First-principles data

reaction IrCl(CO)3* → IrCl(CO)2* + CO* on Si-terminated IrSi(011) (axes b < a < c) precovered with 10.2 H per nm², 1.57 nm² cell
functional: rev-vdW-DF2
remark: the layer rearranges into a higher form than its reference, and a lower one may exist
d(Ir–C) at the transition state for the bond being cleaved: 2.47 Å
absolute value of the transition-state imaginary frequency, frozen slab: 70 cm⁻¹
net Bader charge on the adsorbate in the activated complex: -1.10 e
ZPVE correction to the forward barrier height: -0.01 eV

reaction Ir(EtCp)(cod)* → Ir(EtCp)* + cod* on Ir(111) precovered with 5.6 CO per nm², 1.61 nm² cell, cod: 1,5-cyclooctadiene
functional: rev-vdW-DF2
remark: the barrier may be too high, as the path starts above the reactants' lowest state; DFT didn't follow the whole path
d(Ir–C) at the transition state for the bond being cleaved: 2.30 Å
absolute value of the transition-state imaginary frequency, frozen slab: 151 cm⁻¹
net Bader charge on the adsorbate in the activated complex: 0.68 e
ZPVE correction to the forward barrier height: -0.18 eV